Computed values

Task: estimate the r²SCAN on HSE06 geometries result for F on O's site next to Si on La's site in hexagonal La2O3 [P-3m1] (charge +1, spin 1/2, on the O site with 6 La at a mean 2.73 Å, about C1 symmetry, nucleus: La with 7 O at 2.34 to 2.79 Å, 3.85 Å from the atom with the most spin) (remark: this charge is never the stable one; the cell is far too small for this state).
Answer: integrated spin magnetization in the atom's Voronoi volume 0.007 electrons

Task: estimate the DD-PBE0 on HSE06 geometries result for N on O's site next to interstitial Na in α-quartz SiO2 [P3221] (charge -1, spin 1/2, about C1 symmetry, nucleus: Si with 4 O at 1.66 to 1.76 Å, with the most spin) (remark: this charge is never the stable one).
Answer: integrated spin magnetization in the atom's Voronoi volume 0.470 electrons

Task: estimate the DD-PBE0 on HSE06 geometries result for the H–vacancy complex (H_i–V_Ge) in α-germanium (at the measured lattice, charge -2, spin 1/2, about Cs symmetry, nucleus: Ge with 3 Ge at 2.47 to 2.54 Å and 1 H at 2.64 Å, with the most spin, mean of 2 alike) (remark: probably depends on the cell's size; sensitive to the k-mesh).
Answer: integrated spin magnetization in the atom's Voronoi volume 0.127 electrons

Task: estimate the PBEsol on HSE06 geometries result for the Nb–Al complex (Nb_Hf–Al_Hf) in monoclinic hafnium(IV) oxide [P2_1/c, no. 14] (charge -1, spin 1/2, about C1 symmetry, nucleus: Hf with 7 O at 2.03 to 2.25 Å, 3.38 Å from the atom with the most spin).
Answer: integrated spin magnetization in the atom's Voronoi volume 0.007 electrons

Task: estimate the r²SCAN on HSE06 geometries result for the Ti–O complex (Ti_Si–O_C) in 4H-carborundum [P6_3mc, no. 186] (4H polytype, charge -1, spin 1/2, on the hexagonal site of C and the quasi-cubic site of Si, about Cs symmetry, nucleus: C with 3 Si at 1.84 to 1.85 Å and 1 Ti at 2.07 Å, 2.07 Å from the atom with the most spin, mean of 2 alike).
Answer: integrated spin magnetization in the atom's Voronoi volume 0.015 electrons

Task: estimate the HSE result for Ge-site Y (Y_Ge) in α-quartz germanium(IV) oxide [P3_121, no. 152] (charge +1, spin 1, about C1 symmetry, nucleus: Y with 7 O at 2.01 to 2.87 Å, part of the defect, 3.27 Å from the atom with the most spin) (remark: a lower, rearranged state exists; the ground state is unsure).
Answer: integrated spin magnetization in the atom's Voronoi volume -0.008 electrons, site-projected net spin of s character (PAW sphere) -0.001 electrons, integrated p spin density inside the atomic PAW sphere -0.004 electrons and d contribution to the site's PAW-sphere spin magnetisation -0.009 electrons

Task: estimate the PBEsol on HSE06 geometries result for the vacancy–Sn complex (V_As–Sn_Ga) in zinc-blende gallium monoarsenide (charge +1, spin 1/2, about Cs symmetry, nucleus: As with 4 Ga at 2.44 to 2.48 Å, 2.48 Å from the atom with the most spin, mean of 2 alike) (remark: this charge is never the stable one).
Answer: integrated spin magnetization in the atom's Voronoi volume 0.054 electrons

Task: estimate the DD-PBE0 on HSE06 geometries result for the Y–Si complex (Y_Al–Si_Al) in sapphire (aluminum(III) oxide) (charge 0, spin 1/2, about C3 symmetry, nucleus: Si with 3 O at 1.71 Å, part of the defect and with the most spin) (remark: this charge is never the stable one).
Answer: integrated spin magnetization in the atom's Voronoi volume 0.487 electrons

Q: What does PBEsol on HSE06 geometries give for the Zr–F complex (Zr_Y–F_O) in cubic yttrium sesquioxide (charge -1, spin 1/2, on the Y site with 6 O at a mean 2.28 Å, about C1 symmetry, nucleus: F with 3 Y at 2.27 to 2.38 Å, part of the defect, 2.31 Å from the atom with the most spin)?
A: The integrated spin magnetization in the atom's Voronoi volume is 0.005 electrons.

Task: estimate the r²SCAN on HSE06 geometries result for technetium substituting for gallium in gallium phosphide (charge -1, spin 1/2, about C3v symmetry, nucleus: Ga with 4 P at 2.34 to 2.37 Å, 3.93 Å from the atom with the most spin, mean of 3 alike).
Answer: integrated spin magnetization in the atom's Voronoi volume 0.035 electrons

Q: What does HSE give for Zr-site Ta (Ta_Zr) in monoclinic zirconium(IV) oxide [P2_1/c, no. 14] (charge 0, spin 1/2, about C1 symmetry, nucleus: Ta with 7 O at 2.01 to 2.23 Å, part of the defect and with the most spin)?
A: The integrated spin magnetization in the atom's Voronoi volume is 0.664 electrons, the site-projected net spin of s character (PAW sphere) is 0.078 electrons, the integrated p spin density inside the atomic PAW sphere is 0.002 electrons, the d contribution to the site's PAW-sphere spin magnetisation is 0.657 electrons and the f-orbital spin population in the atom's PAW sphere is 0.001 electrons.

Q: What does r²SCAN on HSE06 geometries give for La on Hf's site next to W on Hf's site in HfZrO4 [Pc] (polar orthorhombic phase, Hf and Zr in alternate (001) planes, charge -1, spin 1, about C1 symmetry, nucleus: Hf with 7 O at 2.04 to 2.24 Å, 3.48 Å from the atom with the most spin)?
A: The integrated spin magnetization in the atom's Voronoi volume is 0.004 electrons.

Q: What does r²SCAN on HSE06 geometries give for the Sn–O complex (Sn_C–O_C) in diamond (carbon) (charge +1, spin 1/2, about Cs symmetry, nucleus: C with 4 C at 1.51 to 1.56 Å, 1.51 Å from the atom with the most spin)?
A: The integrated spin magnetization in the atom's Voronoi volume is -0.011 electrons.

Q: What does HSE give for the Se–Pt complex (Se_Si–Pt_Si) in diamond cubic elemental silicon [Fd-3m, no. 227] (charge 0, spin 1, about C3v symmetry, nucleus: Si with 4 Si at 2.35 to 2.36 Å, 6.0 Å from the atom with the most spin, mean of 3 alike) (remark: the ground state is unsure; sensitive to the k-mesh)?
A: The integrated spin magnetization in the atom's Voronoi volume is 0.012 electrons, the site-projected net spin of s character (PAW sphere) is 0.001 electrons and the integrated p spin density inside the atomic PAW sphere is 0.005 electrons.

Q: What does DD-PBE0 on HSE06 geometries give for Al-site Ca (Ca_Al) in wurtzite aluminium nitride (charge +1, spin 1, about Cs symmetry, nucleus: Ca with 5 N at 2.16 to 2.85 Å, part of the defect, 2.23 Å from the atom with the most spin)?
A: The integrated spin magnetization in the atom's Voronoi volume is 0.099 electrons.

Q: What does PBEsol on HSE06 geometries give for the N–N complex (N_O–N_O) in rutile tin(IV) oxide (charge +1, spin 1/2, about C1 symmetry, nucleus: Sn with 5 O at 2.05 to 2.07 Å and 1 N at 2.23 Å, 3.24 Å from the atom with the most spin) (remark: this charge is never the stable one)?
A: The integrated spin magnetization in the atom's Voronoi volume is 0.031 electrons.

Task: estimate the DD-PBE0 on HSE06 geometries result for As on N's site next to Fe on Ga's site in wurtzite GaN [P63mc] (charge -1, spin 2, about C1 symmetry, nucleus: Fe with 3 N at 1.98 to 2.08 Å and 1 As at 2.31 Å, part of the defect and with the most spin).
Answer: integrated spin magnetization in the atom's Voronoi volume 3.480 electrons

Task: estimate the HSE result for Si-site Pd (Pd_Si) in zinc-blende Si0.5Ge0.5 [F-43m, no. 216] (an ordered alloy, charge -1, spin 1/2, about C1 symmetry, nucleus: Ge with 3 Si at 2.38 to 2.41 Å and 1 Pd at 2.42 Å, 2.42 Å from the atom with the most spin) (remark: not the lowest state that a search found; the ground state is unsure; sensitive to the k-mesh).
Answer: integrated spin magnetization in the atom's Voronoi volume 0.205 electrons, site-projected net spin of s character (PAW sphere) 0.029 electrons and integrated p spin density inside the atomic PAW sphere 0.095 electrons

Q: What does DD-PBE0 on HSE06 geometries give for the vacancy–P complex (V_Hf–P_Si) in zircon-type hafnium(IV) silicate (charge 0, spin 1/2, about C1 symmetry, nucleus: P with 4 O at 1.50 to 1.56 Å, part of the defect, 4.4 Å from the atom with the most spin) (remark: this charge is never the stable one)?
A: The integrated spin magnetization in the atom's Voronoi volume is 0.000 electrons.

Task: estimate the HSE result for Ga on P's site in zinc-blende InP [F-43m] (charge +3, spin 1/2, about Cs symmetry, nucleus: P with 4 In at 2.54 to 2.56 Å, 7.23 Å from the atom with the most spin, mean of 2 alike) (remark: this charge is never the stable one).
Answer: integrated spin magnetization in the atom's Voronoi volume 0.017 electrons, site-projected net spin of s character (PAW sphere) 0.001 electrons and integrated p spin density inside the atomic PAW sphere 0.009 electrons

Task: estimate the HSE result for Mg-site Os (Os_Mg) in rock-salt magnesium monoxide (charge +2, spin 1, about D4h symmetry, nucleus: Os with 6 O at 1.98 to 2.05 Å, part of the defect and with the most spin).
Answer: integrated spin magnetization in the atom's Voronoi volume 1.482 electrons, site-projected net spin of s character (PAW sphere) 0.075 electrons, integrated p spin density inside the atomic PAW sphere 0.011 electrons, d contribution to the site's PAW-sphere spin magnetisation 1.483 electrons and f-orbital spin population in the atom's PAW sphere -0.011 electrons

Task: estimate the HSE result for Ti-site Re (Re_Ti) in rutile titanium(IV) oxide (charge 0, spin 3/2, about D2h symmetry, nucleus: Re with 6 O at 2.00 Å, part of the defect and with the most spin).
Answer: integrated spin magnetization in the atom's Voronoi volume 2.148 electrons, site-projected net spin of s character (PAW sphere) 0.024 electrons, integrated p spin density inside the atomic PAW sphere 0.019 electrons and d contribution to the site's PAW-sphere spin magnetisation 2.216 electrons